Calculated properties

We ran HSE06+D3(BJ) on a Sb atom occupying a Sn lattice site (Sb_Sn) (site 2 of 2) in hafnium niobium tin sulfide (HfNbSn2S8) (P3m1, trigonal) (1 in 6) and found that its energy of substitution is 1.42 eV. When a (100)-oriented BiAgSTe surface (P4/nmm, tetragonal) (4.7 Å film) is calculated with LDA (remark: doubtful: it includes the strain energy of another functional's geometry), the surface energy σ is 0.27 J/m^2. We ran LAK on RbCdInBr6 (P312) (remark: doubtful: it includes the strain energy of another functional's geometry) and found that its enthalpy of formation is -1.45 eV per atom. When niobium rhodium phosphide (NbRhP) (Pnma, orthorhombic) is calculated with RPA@r2SCAN, the enthalpy of formation is -0.93 eV per atom. We ran GGA-PBEsol on TiAu9 intermetallic (C2/m, monoclinic) and found that its frequency of the lowest Γ-point optical mode (negative values denote imaginary frequencies) is 44.12 1/cm. We ran LDA on the (010) surface of CsRbAuP (Ama2) (19.0 Å film) (remark: doubtful: the gap is so narrow that the bands may be crossed or inverted) and found that its calculated min. direct gap is 0.110 eV. We ran TM on MoTaSiC3 (P3m1, trigonal) and found that its electronic density of states near the Fermi level (within about 0.4 eV) is 0.474 states/eV per atom. When BeHg2Te3 (Cmc21) is calculated with GGA-PBEsol, the average volume per atom is 29.5 Å³ per atom. When a Ga atom occupying a Ru lattice site (Ga_Ru) in Heusler AlRu2Nb (1 in 16) is calculated with HSE06, the energy of substitution is 2.89 eV. When the (11-20) surface of strontium ruthenium oxide (SrRu2O6) (P-31m, trigonal) (10.5 Å film) is calculated with optB86b-vdW (remark: doubtful: it includes the strain energy of another functional's geometry), the surface energy σ is 1.00 J/m^2. When magnesium lanthanum iridium germanide (MgLaIr2Ge2) (P-3m1, trigonal) is calculated with GGA-PBEsol, the K_0 is 126 GPa. When Ti substituting for Sc in Li2ScMnS4 (P2/m) (1 in 4) is calculated with vdW-DF-cx, the electronic density of states near the Fermi level (within about 0.4 eV) is 0.250 states/eV per atom, the spin polarization near E_F is 72.22 %, the net μ_spin per cell is 16.93 μB and the maximum local spin moment is 3.799 μB. We ran HSE12s on a Si atom occupying an Al lattice site (Si_Al) in scandium aluminum nitride (Sc4AlN3) (P63/mmc, hexagonal) (16.7% Si) and found that its electronic density of states near the Fermi level (within about 0.4 eV) is 0.188 states/eV per atom. We ran r²SCAN on magnesium indium chloride (MgInCl3) (Pm-3m, cubic) and found that its length of lattice vector a is 4.973 Å. We ran r2SCAN+SOC on the (11-20) surface of Ba2Pt2Al intermetallic (R-3m, rhombohedral) (6.5 Å film) (remark: doubtful) and found that its electronic density of states near the Fermi level (within about 0.2 eV) is 0.649 states/eV per atom. We ran GGA-PBEsol on a neutral Ge-on-C antisite defect (Ge_C) (next to 4 Ge) in ordered Sn0.5Ge2.5C (P1, triclinic) (32-atom cell, from the pure elements) and found that its energy of formation is -1.41 eV. We ran HISS on the (100) surface of YTi2Ga2 intermetallic (I4/mmm, tetragonal) (8.0 Å film) and found that its work function is 3.67 eV. We ran vdW-DF-cx on ordered In0.5Ga0.5Te (I4/mcm, tetragonal) and found that its calculated electronic band gap is 0.00 eV. When a neutral Cu vacancy (V_Cu) (next to 4 Ag and 8 Cu) in Ag6Cu5Al intermetallic (Amm2, orthorhombic) (36-atom cell, from the pure elements) is calculated with GGA-PBEsol, the energy of formation is 0.83 eV. When a (0001)-oriented α-quartz SiO2 surface (P3221, trigonal) (9.1 Å film) is calculated with PBEsol+D3(BJ) (remark: doubtful: it includes the strain energy of another functional's geometry), the surface energy σ is 2.51 J/m^2. In the lab, SiO2 (quartz, P3121) shows a mean surface energy of 0.78 J/m² (powder). When a neutral He interstitial (He_i) in cesium palladium hydride (Cs3PdH5) (P4/mbm, tetragonal) (36-atom cell) is calculated with PBEsol+DMFT, the largest local d moment surviving at long times in the paramagnet is 0.021 μB and the maximum instantaneous local moment of a d shell is 0.664 μB. We ran PET-OMat-S (machine-learned potential) on BaP3 (C2/m) and found that its K_0 is 37 GPa. We ran r²SCAN on a (100)-oriented ordered Hg0.6Zn0.4Te surface (I-4m2, tetragonal) (6.7 Å film) and found that its ionization potential is 5.13 eV. When a neutral Cu-on-Au antisite defect (Cu_Au) (11-fold site) in Au7CuAl2 intermetallic (I4/mmm, tetragonal) (30-atom cell, from the pure elements) is calculated with MACE-MPA-0 (machine-learned potential), the energy of formation is 0.35 eV. When Mn substituting for Ti (site 2 of 3) in Ti10Ge7 (P-31m) (1 in 20) is calculated with GGA-PBEsol, the energy of substitution is 1.10 eV. When Hf substituting for Yb in YbPdTl (P31m) (1 in 9) is calculated with HSE06 (remark: doubtful: it includes the strain energy of another functional's geometry), the energy of substitution is 0.93 eV. We ran r²SCAN on titanium vanadium oxide (Ti3VO6) (R3, rhombohedral) and found that its electronic density of states near the Fermi level (within about 0.4 eV) is 0.380 states/eV per atom, its spin polarization near E_F is -57.41 %, its maximum local spin moment is 2.157 μB and its alloy formation enthalpy from the R-3c parent compounds V2O3 and Ti2O3 is -43.55 meV atom⁻¹. We ran r²SCAN on the (001) surface of NbAu2 (Cmcm) (12.0 Å film) and found that its calculated electronic band gap is 0.00 eV. We ran HSE06 on barium calcium tin antimonide (Ba3CaSn2Sb4) (C2, monoclinic) (remark: doubtful: it includes the strain energy of another functional's geometry) and found that its enthalpy of formation is -0.82 eV per atom. We ran GGA-PBEsol on Ge2Si5C (I-4, tetragonal) and found that its K_0 is 107 GPa. When the (110) surface of MgNbPt2 (P4/mmm) (8.1 Å film) is calculated with HSE06, the work function is 4.47 eV. We ran GGA-PBEsol on Mn substituting for Pt (site 1 of 2) in Ti2CrCoPt2Al2 (P-4m2) (1 in 8) (remark: doubtful) and found that its electronic density of states near the Fermi level (within about 0.4 eV) is 0.572 states/eV per atom, its spin polarization near E_F is 36.52 %, its net μ_spin per cell is 0.963 μB and its maximum local spin moment is 1.116 μB.